Computed values

| formula | symmetry | system | functional | remark | net magnetization [μB/atom] |
|---|---|---|---|---|---|
| PuI3 | Cmcm | sheet, 2 layers | rVV10 | - | 1.25 |
| Mn3Fe4 | C2/m | - | DFT (PBEsol) | - | 1.53 |
| MoCo₂Pt | - | thin film exposing the (100) face, thickness ≈ 7 Å, Rh substituted for the outermost Co | DFT-LDA | - | 0.17 |
| rhombohedral RbRuF₆ | R-3m | (11-20) facet, 11.7 Å slab | r2SCAN+D3(BJ)-ATM | - | 0.38 |
| Ti4NbGa3 | I4/mcm | (101) surface, 11.2 Å film | HSE06 hybrid DFT | - | 0.46 |
| hexagonal ErH₃O₃ | P6₃/m | - | r2SCAN meta-GGA | not the ground state | 0.43 |
| CrCdO6I | P312 | (11-20) surface, 5.1 Å film | DFT (PBEsol) | not the ground state | 0.11 |
| orthorhombic AgSnCrSe₃ | Cmcm | (010) facet, 14.4 Å slab | vdW-DF2 | - | 0.50 |